Calculated properties

crystal; space group; theory; remark; mixing energy relative to BaMgGa and BaMgAl in the P4/nmm structure [meV per atom]
GaAl₃Mg₄Ba₄; I4mm; WC; doubtful: it includes the strain energy of another functional's geometry; 1.13